Calculated properties

ScSF in C2/m was studied in r2SCAN+D4, where its total magnetic moment per atom equals 0.00 μB/atom. Within DFT (r2SCAN), Li4BaN2 in Pmmm is found to have a total magnetic moment per atom of 0.00 μB/atom.